First-principles data

r²SCAN predicts that a freestanding 0.4 nm thick membrane with (001) surface orientation, made of Mo$_{2}$N (space group I4$_{1}$/amd, #141) (6 atomic layers, 300 K, current along the more conductive in-plane <100> axis) (remark: not checked against measurements) has a width-normalised ballistic conductance for a chemical potential shift of -0.2 eV of 3.45 G₀/nm, a width-normalised ballistic conductance for a chemical potential shift of -0.1 eV of 3.41 G₀/nm, a width-normalised ballistic conductance for a chemical potential shift of +0.1 eV of 5.07 G₀/nm and a width-normalised ballistic conductance for a chemical potential shift of +0.2 eV of 4.96 G₀/nm.

PBEsol on rescaled r2SCAN geometries predicts that a free-standing 1.12 nm thick (110) film of Mo (space group Im-3m) (5 atomic layers, with 7.1 H atoms/nm² adsorbed in an ordered layer on the top face, 300 K, current along [1-1-1]) (remark: not checked against measurements) has a width-normalised ballistic conductance for a chemical potential shift of -0.2 eV of 16.3 G₀/nm, a width-normalised ballistic conductance for a chemical potential shift of -0.1 eV of 16.7 G₀/nm, a width-normalised ballistic conductance for a chemical potential shift of +0.1 eV of 19.4 G₀/nm and a width-normalised ballistic conductance for a chemical potential shift of +0.2 eV of 20.8 G₀/nm.